First-principles data

With PBEsol, we obtain for interstitial tin (Sn_i) diffusion in HfO2 (hafnium(IV) oxide) in Pca21, No. 29 (path: the lowest for long-range travel along one line, charge +4) (remark: depends on the cell's size; not checked against measurements) a lowest eigenvalue of the saddle-point elastic dipole tensor relative to the orientation-averaged ground state (positive for lattice expansion) of -20.5 eV, a ΔP2 (ΔP1 ≤ ΔP2 ≤ ΔP3), principal values of the saddle-point elastic dipole minus the orientation-averaged ground-state dipole, positive = expansive of -2.7 eV and a highest principal value of the activation elastic dipole tensor (saddle point minus orientation-averaged ground state, positive for expansion) of 16.6 eV.

Calculations on K migration by the interstitial mechanism in wurtzite ZnO in P63mc (path: the lowest for long-range travel within one plane, charge +1) with r2SCAN (remark: a rival form or path lies close; not checked against measurements) yield a lowest eigenvalue of the saddle-point elastic dipole tensor relative to the orientation-averaged ground state (positive for lattice expansion) of 1.3 eV, a ΔP2 (ΔP1 ≤ ΔP2 ≤ ΔP3), principal values of the saddle-point elastic dipole minus the orientation-averaged ground-state dipole, positive = expansive of 6.6 eV and a highest principal value of the activation elastic dipole tensor (saddle point minus orientation-averaged ground state, positive for expansion) of 7.2 eV.

Calculations on migration of the Re_Ti–V_Ti pair in TiN (titanium(III) nitride) (path: the lowest for long-range travel) with r2SCAN (remark: a rival form or path lies close; not checked against measurements) yield a lowest eigenvalue of the saddle-point elastic dipole tensor relative to the orientation-averaged ground state (positive for lattice expansion) of 2.1 eV, a ΔP2 (ΔP1 ≤ ΔP2 ≤ ΔP3), principal values of the saddle-point elastic dipole minus the orientation-averaged ground-state dipole, positive = expansive of 9.3 eV and a highest principal value of the activation elastic dipole tensor (saddle point minus orientation-averaged ground state, positive for expansion) of 29.9 eV.

With PBEsol, we obtain for interstitial helium (He_i) diffusion in fluorite-type cobalt disilicide (path: the lowest for long-range travel) (remark: not checked against measurements) a lowest eigenvalue of the saddle-point elastic dipole tensor relative to the orientation-averaged ground state (positive for lattice expansion) of 7.7 eV, a ΔP2 (ΔP1 ≤ ΔP2 ≤ ΔP3), principal values of the saddle-point elastic dipole minus the orientation-averaged ground-state dipole, positive = expansive of 8.2 eV and a highest principal value of the activation elastic dipole tensor (saddle point minus orientation-averaged ground state, positive for expansion) of 10.8 eV.